First-principles data

When Ga4S4TeSe (space group Imm2) is calculated with GW (G₀W₀@PBE), the calculated Eg is 3.41 eV. When SrMo2Si2C (space group P4/mmm) (shear strain of +3.6% between the [100] and [001] directions) is calculated with vdW-DF3-opt1, the calculated Eg is 0.00 eV. When ZrCrGe (space group I4/mmm) is calculated with HSE06, the calculated Eg is 0.00 eV. When Zr4InC2Se (space group P-6m2) is calculated with PBEsol, the calculated Eg is 0.00 eV. When InAl3Ga2N6 (space group Cm) is calculated with HSEsol, the calculated Eg is 3.68 eV. We ran TPSS on ε-FeSi-type nickel monosilicide and found that its calculated Eg is 0.00 eV. Measurements on NiSi (Pnma) find a band gap of 0 eV (metallic, no gap). When HfTa3C2As2 (space group P3m1) is calculated with HSE06, the calculated Eg is 0.00 eV. When BaMg3 (space group P63/mmc) is calculated with N12-SX, the calculated Eg is 0.00 eV.